Computed values

LaNi₂Si₂ (space group No. 129) | r2SCAN meta-GGA | atomic volume: 16.1 Å³ per atom
ordered ScGa₂Al₀.₅In₀.₅O₆ (space group No. 5) | r2SCAN meta-GGA | atomic volume: 11.5 Å³ per atom
SrBi₂HfS₆ (space group No. 146) | MACE-MPA-0 (machine-learned potential) | atomic volume: 26.9 Å³ per atom
ordered Cs₀.₂₅Rb₀.₇₅BrF (space group No. 38) | DFT (PBEsol) | atomic volume: 27.3 Å³ per atom
Si₂C (space group No. 141) | MACE-MPA-0 (machine-learned potential) (remark: doubtful: it relaxed to a cell whose proportions differ from the given one's by over 8%) | atomic volume: 12.9 Å³ per atom
Zr₁₂C₆AsP₂Se₃ (space group No. 189) | SevenNet-0 (machine-learned potential) | atomic volume: 16.4 Å³ per atom
Nb₂CrMo₃ (space group No. 166) | HSE12s | atomic volume: 16.0 Å³ per atom
TaSiGe₂ (space group No. 115) | r2SCAN meta-GGA | atomic volume: 23.3 Å³ per atom
ordered Ge₀.₅Sn₀.₂₅Si₀.₂₅O₂ (space group No. 44) | MACE-MPA-0 (machine-learned potential) | atomic volume: 10.0 Å³ per atom
BaGa₂O₄ (space group No. 182) | r2SCAN meta-GGA | atomic volume: 15.9 Å³ per atom
Fr₂NaAsBr₆ (space group No. 225) | HSE06 hybrid DFT | atomic volume: 35.6 Å³ per atom
In₅ScN₆ (space group No. 25) | DFT (PBEsol) | atomic volume: 15.2 Å³ per atom
La₃Co (space group No. 62) | SevenNet-l3i5 (machine-learned potential) | atomic volume: 29.9 Å³ per atom
Al₂In₂SbTe₃ (space group No. 44) | DFT (PBEsol) | atomic volume: 26.4 Å³ per atom
Ta2Ru5Rh (space group Amm2) | MACE-MPA-0 (machine-learned potential) | atomic volume: 14.9 Å³ per atom
CaAl2Si2-type BaMg₂As₂ (space group No. 164) | DFT (PBEsol) | atomic volume: 26.4 Å³ per atom